First-principles data

ZnTe in P6_3mc
functional: r2SCAN
remark: signs depend on the cell's orientation
SHG coefficient d33: 60.2 pm/V
SHG coefficient d31: -27.9 pm/V

Cu2ZnSiSe2S2 in Fmm2
functional: r2SCAN
remark: signs depend on the cell's orientation
SHG coefficient d32: 15.8 pm/V
SHG coefficient d33: 12.6 pm/V
SHG coefficient d31: -4.80 pm/V

orthorhombic Li3AlF6
functional: r2SCAN
remark: signs depend on the cell's orientation
SHG coefficient d32: 0.01 pm/V
SHG coefficient d31: 0.00 pm/V
SHG coefficient d33: 0.00 pm/V

ZnGaAlSe4 in I-4
functional: r2SCAN
remark: signs depend on the cell's orientation
SHG coefficient d14: 24.1 pm/V
SHG coefficient d31: -3.21 pm/V

Mg2CdSe3 in Cc
functional: r2SCAN
remark: signs depend on the cell's orientation
SHG coefficient d33: -10.8 pm/V
SHG coefficient d12: -7.43 pm/V
SHG coefficient d11: 7.30 pm/V
SHG coefficient d32: 5.29 pm/V
SHG coefficient d31: 5.10 pm/V
SHG coefficient d13: 0.13 pm/V

LiScP2O7 in P2_1
functional: r2SCAN
remark: signs depend on the cell's orientation
SHG coefficient d16: 0.74 pm/V
SHG coefficient d22: -0.72 pm/V
SHG coefficient d14: 0.37 pm/V
SHG coefficient d23: -0.31 pm/V

Li2In2GeS6 in Cc
functional: r2SCAN
remark: signs depend on the cell's orientation
SHG coefficient d11: 5.61 pm/V
SHG coefficient d33: -5.07 pm/V
SHG coefficient d13: -4.78 pm/V
SHG coefficient d32: 2.23 pm/V
SHG coefficient d31: 1.77 pm/V
SHG coefficient d12: -1.12 pm/V

Ca2BiSbO6 in R3
functional: r2SCAN
remark: signs depend on the cell's orientation
SHG coefficient d33: -5.81 pm/V
SHG coefficient d31: -2.25 pm/V
SHG coefficient d22: 1.07 pm/V
SHG coefficient d11: 0.80 pm/V

ordered Mg0.75Cd0.25O in Pmn2_1
functional: r2SCAN
remark: signs depend on the cell's orientation
SHG coefficient d33: 4.20 pm/V
SHG coefficient d32: -1.25 pm/V
SHG coefficient d31: -1.22 pm/V

BeS in R3m
functional: r2SCAN
remark: signs depend on the cell's orientation
SHG coefficient d33: 3.22 pm/V
SHG coefficient d22: 1.74 pm/V
SHG coefficient d31: -1.49 pm/V

Ca3Ti2O7 in Cmc2_1
functional: r2SCAN
remark: signs depend on the cell's orientation
SHG coefficient d33: -4.79 pm/V
SHG coefficient d32: -2.40 pm/V
SHG coefficient d31: -1.77 pm/V

ordered Mg0.5Hg0.5Te in P-4m2
functional: r2SCAN
remark: signs depend on the cell's orientation
SHG coefficient d31: -86.9 pm/V

CaIn2As2O7 in R32
functional: r2SCAN
remark: signs depend on the cell's orientation
SHG coefficient d11: 2.89 pm/V

Sc3TaO7 in C222_1
functional: r2SCAN
remark: signs depend on the cell's orientation
SHG coefficient d14: 0.19 pm/V

Ba2AlSbSe5 in Cmc2_1
functional: r2SCAN
remark: signs depend on the cell's orientation
SHG coefficient d31: 9.23 pm/V
SHG coefficient d32: 7.43 pm/V
SHG coefficient d33: 7.16 pm/V

ordered Ga0.5Al0.5P in I-42d
functional: r2SCAN
remark: signs depend on the cell's orientation
SHG coefficient d14: 27.4 pm/V

Sr2BiVO6 in Cmc21
functional: r2SCAN
remark: signs depend on the cell's orientation
SHG coefficient d33: 2.47 pm/V
SHG coefficient d31: -1.31 pm/V
SHG coefficient d32: -1.04 pm/V

half-Heusler NbRhSn
functional: r2SCAN
remark: signs depend on the cell's orientation
SHG coefficient d14: 174 pm/V

Ca3ZnGe5O14 in P321
functional: r2SCAN
remark: signs depend on the cell's orientation
SHG coefficient d11: -1.55 pm/V

AgScV2O7 in C2
functional: r2SCAN
remark: signs depend on the cell's orientation
SHG coefficient d14: 4.90 pm/V
SHG coefficient d22: -4.62 pm/V
SHG coefficient d23: 1.43 pm/V
SHG coefficient d16: -0.82 pm/V

wurtzite BeSe in P63mc
functional: r2SCAN
remark: signs depend on the cell's orientation
SHG coefficient d33: 5.53 pm/V
SHG coefficient d31: -1.40 pm/V

Zn(IO3)2 in P2_1
functional: r2SCAN
remark: signs depend on the cell's orientation
SHG coefficient d22: 7.67 pm/V
SHG coefficient d23: 7.38 pm/V
SHG coefficient d16: 6.32 pm/V
SHG coefficient d14: -0.06 pm/V

BaCuAsS4 in I-4
functional: r2SCAN
remark: signs depend on the cell's orientation
SHG coefficient d31: -102 pm/V
SHG coefficient d14: -51.0 pm/V

zinc-blende AlP in F-43m
functional: r2SCAN
remark: signs depend on the cell's orientation
SHG coefficient d14: 16.2 pm/V